Computed values

crystal; case; method; remark; result
β-Si3N4(0001) with 6.0 NH2 and 6.0 NH per nm²; "band of the symmetric N-H stretch of NH2 bonded to Mo (one mode per cell) at the reacting site after the step N-MoF5* + NH3 → N-MoF4(NH2)* + HF (earlier: MoF6 binds at N-H and loses F as HF; one surface proton had also moved), 1.5 nm² cell"; rev-vdW-DF2; "such values missed their lab check in r2SCAN+rVV10; the product may have lower forms"; harmonic normal-mode frequency 3392 cm^-1
BH2F* dissociation to BHF* + H* at the (111) surface of molybdenum; -; harmonic transition-state theory on RPBE//rev-vdW-DF2; -; "log10 of the forward rate constant in s⁻¹ at 200 °C 11.8; log10 of the forward rate constant in s⁻¹ at 300 °C 12.1; log10 of the forward rate constant in s⁻¹ at 400 °C 12.3; log10 k_b (s⁻¹ per site, unit coverages) at 300 °C 9.0; log10 of the reactive sticking coefficient at 300 °C 0.0"